Calculated properties

Q: What does DFT (r2SCAN) give for hexagonal Ag2Mo3OSe6 in P-62m?
A: The net moment is 0.0 μB per atom.

Task: estimate the DFT (r2SCAN) result for monoclinic Ni8GaAs2 (nickel gallium arsenide) in C2/m.
Answer: interband ε2 (3 eV) 10 and interband ε2 (5 eV) 7.5

Task: estimate the r2SCAN+rVV10 result for the 121Sb Mössbauer parameters of trigonal Cs2RbSb2Cl9 in P-3m1.
Answer: isomer shift against InSb (Sb) -9.55 mm/s, quadrupole coupling (Sb) 2.14 mm/s, field gradient Vzz (Sb) -4.89 ×10²¹ V/m² and field gradient's asymmetry (Sb) 0.00

Q: What does r2SCAN+U give for tetragonal NiCoRhO4 (nickel cobalt rhodium oxide) in P4122?
A: The mean Bader basin volume (Ni) is 8.3 Å³, the mean Bader basin volume (Co) is 11.0 Å³, the mean Bader basin volume (Rh) is 10.9 Å³ and the mean Bader basin volume (O) is 11.0 Å³.

Q: What does DFT (r2SCAN) give for tetragonal SrFe2C2 (strontium iron carbide) in I4/mmm?
A: The interband ε2 (0.5 eV) is 26, the interband ε2 (0.75 eV) is 41, the interband ε2 (1 eV) is 26, the interband ε2 (1.25 eV) is 22, the interband ε2 (1.5 eV) is 17 and the interband ε2 (2 eV) is 13.

Q: What does hybrid DFT (HSE06) give for C12H15ClFN in P21?
A: The calculated band gap is 5.1 eV.

Task: estimate the r2SCAN+rVV10 result for Cs4BrCl3 in Pm-3m.
Answer: electron density of states mass 0.41 m_e, effective density of conduction states at 300 K 6.5e+18 per cm³, distance to the next conduction band 0.31 eV, hole mass 1.9 m_e, hole density of states mass 10 m_e and effective density of valence states at 300 K 8.2e+20 per cm³

Q: What does DFT (r2SCAN) give for monoclinic intermetallic La4RuAu3 in Pm?
A: The elastic constant (C46) is 5.8 GPa.

Q: What does r2SCAN+rVV10 give for hexagonal TaWSe4 (tantalum tungsten selenide) in P-6m2?
A: The sizes of spin moments (with spin-orbit coupling, Ta) is 0.29 μB and the net spin moment (with spin-orbit coupling) is 0.60 μB per formula unit.

Task: estimate the DFT (r2SCAN) result for Sr2Sb2O2S3 in C2/m.
Answer: shear modulus 24.2 GPa, Young's modulus 62.2 GPa, Poisson ratio 0.29, density 4.58 g/cm³, hydrostatic bulk modulus 46.6 GPa and universal anisotropy index 0.88

Q: What does DFT (r2SCAN) give for cubic Ti7MoN8 (titanium molybdenum nitride) in Fm-3m?
A: The wavelength (dip in reflectance) is 410 nm and the reflectance (dip in reflectance) is 19 %.

Task: estimate the hybrid DFT (HSE06) result for hexagonal ScZrSe3 (scandium zirconium selenide) in P-6c2.
Answer: calculated band gap 0.0 eV

Q: What does DFT (r2SCAN) give for tetragonal intermetallic Ca5GaAl2 in I4/mcm?
A: The electrons per atom (filled shells, Ga 4s) is 1.7, the band centre from the Fermi level (filled shells, Ga 4s) is -5.59 eV, the electrons per atom (filled shells, Ga 4p) is 3.5, the band centre from the Fermi level (filled shells, Ga 4p) is -0.91 eV, the electrons per atom (filled shells, Al 3p) is 3.2 and the band centre from the Fermi level (filled shells, Al 3p) is -1.31 eV.

Task: estimate the r2SCAN+rVV10 result for orthorhombic lead diselenide in Pnnm.
Answer: distance to the next valence band 0.75 eV

Q: What does r2SCAN+rVV10 give for monoclinic ordered BaTe0.5Se2.5 in Cm?
A: The electron density of states mass is 0.55 m_e, the effective density of conduction states at 300 K is 1e+19 per cm³, the distance to the next conduction band is 0.20 eV, the hole mass is 0.33 m_e, the hole density of states mass is 1.1 m_e and the effective density of valence states at 300 K is 3e+19 per cm³.

Q: What does r2SCAN+U give for Sr3MnFeO7 in I4mm?
A: The volume is 12 Å³ per atom.